| compound | case | method | ⟨d⟩ of the stretching bonds [Å] | Cartesian force constant of the bonded pair projected onto the bond axis [eV/Å²] |
|---|---|---|---|---|
| α-cristobalite SiO2(101) with 4.9 single silanols per nm² | band of the symmetric C-H stretch of CH3 bonded to Si (3 modes per cell) at the reacting site before the step O-SiMe3* + AlMe3 → O-AlMe2* + SiMe4 (earlier: SiMe3(NMe2) binds at O-H and loses NMe2 as HNMe2), 1.6 nm² cell | r2SCAN+rVV10 | 1.095 | 30.0 |